Simulation summary

Formula	Space group	System	Theory	Remark	Result	expt.
rhombohedral Be₃ZnSTe₃	R3m	-	RPBE	-	volume 23 Å³/atom	-
Al2InGaO6	R3	-	PBE	doubtful	hole mass (harmonic mean over directions) 1.706 m_e	-
cubic Mo	Im3̄m	-	r²SCAN	-	density of states within about 0.4 eV of the Fermi level 0.594 states/eV per atom; shear modulus (Hill average) 123.2 GPa; Young's modulus (Hill average) 321.0 GPa; elastic constant C11 487.3 GPa; elastic constant C12 164.1 GPa; elastic constant C44 102.6 GPa	shear modulus 125 GPa (bcc, polycrystal), Young's modulus 317 GPa (polycrystal, as-rolled), C11 460 GPa (bcc, single crystal, 298 K), C12 176 GPa (bcc, single crystal, 298 K), C44 107 GPa (bcc (A2))
monoclinic Ga₄Al₂P₅As	Cm	-	PBEsol	-	mean electronic relative permittivity 10.04; long-wavelength refractive index (mean over directions) 3.168	-
monoclinic ZrGeSi₄N₈	Pm	-	PBEsol	doubtful: the cell and its end members may not have kept one structure	energy of mixing from GeSi2N4 and ZrSi2N4 in the P21/m structure 38.07 meV/atom	-
In3Al2GaN6	P31m	neutral In vacancy, 36-atom cell	PBEsol	-	net spin moment of the cell 3 μB; largest spin moment on one atom 0.455 μB	-
rhombohedral ordered CaSe₀.₅Te₀.₅	R3m	-	PBEsol	-	computed band gap 2.5 eV	-
tetragonal Mg₂ZnO₃	I4/mmm	neutral oxygen vacancy (VO) (next to 5 Mg and 1 Zn), in-plane strain: +0.75% biaxial, plane: (001), cell size: 30 atoms, μi = μi(pure element)	PBEsol	-	formation energy 6.0 eV	-